ordered Ga<sub>0.5</sub>Al<sub>0.5</sub>N (P3m1, trigonal), P3m1 atomic arrangement with 17% mixed pairs / revPBE / energy measured from that of the P3m1 ordering with an unlike-pair fraction of 33% -0.236 meV atom⁻¹